DFT results

Crystal & Space group & Functional & Result & measured \\
\hline
Cl2 Nb1 S2 & C2/m & HSE & calculated minimum direct energy gap 2.40 eV & - \\
Al2 Pb1 S4 & Cccm & r²SCAN & formation energy -1.1 eV per atom & - \\
Br4 F4 Sn1 Sr3 & P4mm & HSE & calculated VBM–CBM gap 3.9 eV & - \\
Ge1 Ni1 S1 & R3 & r²SCAN & magnetization M 0.0 μB/atom & - \\
CaAlSi & I41md & r²SCAN & magnetization M 0.0 μB/atom & - \\
S4 Si1 Sn2 & C2/c & HSE & calculated minimum direct energy gap 2.22 eV & S4 Si1 Sn2 (monoclinic, P21/c): band gap = 2.0 eV \\
Ba3Pt2 & P4/mbm & r²SCAN & calculated density 8.12 g/cm³; formation energy ΔE$_{cp}$ relative to the most competing phases 71 meV atom⁻¹; cohesive energy (E$_{coh}$) 4.21 eV per atom; Fermi-level density of states 0.36 per eV per atom & - \\
Sc2InN & P63/mmc & r2SCAN+rVV10 & magnetization M 0.0 μB/atom & - \\